Within DFT-LDA, Ga substituting for Tl (Ga$_{\mathrm{Tl}}$) in K$_2$TlInO$_4$ (#10) (1 of 6 replaced) (remark: doubtful: it includes the strain energy of another functional's geometry) is found to have a substitution energy E$_{sub}$ of -2.54 eV.
Within DFT (PBEsol), Cu$_3$VSTe$_3$ (#160) is found to have a c$_{33}$ of 60.22 GPa, a c$_{44}$ of 21.84 GPa, a highest Γ-point phonon frequency of the simulation cell of 415.6 cm-1, a ν$_{VRH}$ of 0.257, a longitudinal sound speed in the polycrystalline material of 3.492 km s⁻¹ and a transverse elastic wave velocity in the polycrystal of 1.997 km s⁻¹.
A (110) thin film of ZrAg$_4$ (approximately 14 Å thick, {210} in cubic notation, with gold replacing the outermost silver) was studied in DFT (PBEsol), where its avg. NN distance r$_{NN}$ equals 2.828 angstrom, its out-of-plane distance between the outermost atoms equals 12.69 angstrom and its substituent–host NN distance in the slab equals 2.741 angstrom.
A nanosheet of InGa$_5$Se$_2$S$_4$ (#8) (layer count 1) was studied in rVV10, where its effective mass of electrons equals 0.19 mₑ.
Within hybrid DFT (HSE06), ErSF (#129) (remark: not the ground state) is found to have a magnetization M of 1.00 μB/atom.
Within DFT (PBEsol), the (001) surface plane of MgAgBi (#129) (20.6 Å slab) is found to have an average DOS within approximately ±0.2 eV of the Fermi level of 0.234 states/eV per atom.
Within PET-MAD-S 1.6 (machine-learned potential), Te substituting for P (Te$_{\mathrm{P}}$) in ordered InP$_{0.4}$As$_{0.6}$ (#5) (1 of 6 replaced) is found to have a substitution energy E$_{sub}$ of -0.20 eV.
The (10-10) surface plane of ordered Mg$_{0.5}$Zn$_{0.5}$S$_{0.5}$Se$_{0.5}$ (#186) (6.9 Å slab) was studied in AM05 (remark: doubtful: it includes the strain energy of another functional's geometry), where its surface formation energy equals 0.49 J/m².
Within TM, a neutral vacancy on the Th sublattice (V$_{\mathrm{Th}}$) in AlB2-type thorium disilicide (in the silicon-rich limit, using a cell of 24 atoms) (remark: doubtful: it includes the strain energy of another functional's geometry) is found to have a formation enthalpy of 2.58 eV.
Mg$_3$Y$_2$ (#123) was studied in MEAM (force field), where its B$_0$ equals 43 GPa.
Sn$_6$B$_3$O$_9$BrCl$_2$ (#146) was studied in SevenNet-0 (machine-learned potential), where its formation energy from the elements equals -1.71 eV/atom.
Within DFT (PBEsol), LaPTe (#62) is found to have a formation energy from the elements of -1.25 eV/atom.